Calculated properties

compound & space group & case & method & remark & result \\
\hline
rhombohedral InGa3N2As2 & R3m, No. 160 & - & DFT-r2SCAN & - & softest optical mode frequency at q = 0 (negative if unstable) 37.62 1/cm \\
PaO2 & Fm-3m & (110) surface, 5.7 Å film & r²SCAN+SOC & - & near-Fermi-level density of states (DOS, window half-width ≈ 0.2 eV) 1.207 states/eV per atom \\
orthorhombic SrPtCuAl5 & Imm2, No. 44 & neutral Al self-interstitial (Al_i), 32-atom cell, from the pure elements & vdW-DF3-opt1 & doubtful: it includes the strain energy of another functional's geometry & ΔE_f 1.9 eV \\
VPt3 & - & slab cut parallel to the (001) plane, about 9 Å thick ({0001} on the underlying hexagonal axes), with Ni for the outermost Pt & DFT-PBEsol & - & mean nearest-neighbour distance 2.454 Å; thickness t measured between outermost atomic centres 6.232 Å; substituent–host nearest-neighbor distance in the film 2.407 Å \\
Cr9Ru4 & R-3m & Co substituting for Ru (16-fold site), 1 in 16 & r²SCAN+rVV10 & - & near-Fermi-level density of states (DOS, window half-width ≈ 0.4 eV) 0.987 states/eV per atom \\
cubic MnFe2Ge & F-43m, No. 216 & (110) surface plane, 4.0 Å film & DFT (LDA) & - & total magnetic moment per atom 1.9 μ_B/atom \\
Mg6SiGe3 & Amm2 & - & DFT (LDA) & doubtful: it includes the strain energy of another functional's geometry & E_mix (ref. Mg3Si2 and Mg3Ge2, both P4/mbm) 2.259 meV/atom \\
Ca2PtPd & Fm-3m & Li substituting for Pd, 1 in 8 & DFT-r2SCAN & - & cell length a 6.978 Å; mean dopant-site bond length (CN = 8) 3.103 Å; ΔV/V (per-atom volumes) 1.061 % \\
hexagonal LaFI2 & P63/mmc, No. 194 & 2D sheet, 2 layers & rev-vdW-DF2 & - & electron affinity 4.0 eV \\
α-La2W2O9 & - & P-for-O substitution (P_O) (site 7 of 9), 1 in 18 & r²SCAN+D3(BJ)-ATM & - & net μ_spin per cell 1 μ_B; largest single-site spin moment (m_max) 0.444 μ_B \\
trigonal Cs3F2Cl & P-3m1, No. 164 & (11-20) surface plane, 11.0 Å film & TM & - & theoretical energy band gap 3.6 eV \\
PdNiF2 & R-3m & (11-20) surface, 5.7 Å film & DFT-PBEsol & - & surface energy σ 0.7 J/m² \\